compound, case, method, remark, zero-point correction to the reaction energy (from the free gas and the empty glass) [eV]
a-InGaZnO₄, "reaction In-O + HBr → In-Br + H-O of one molecule with one In-O bond, one In–O bond (2.09 Å, chosen for a low saddle-point energy), In under attack 5-fold coordinated by O, leaving O shared by 1 Zn and 2 In at 93° and 132° to the bond", r2SCAN+rVV10, a learned potential made the glass; other bonds change too; the molecule falls apart with no barrier; includes a lasting rearrangement of the glass, 0.18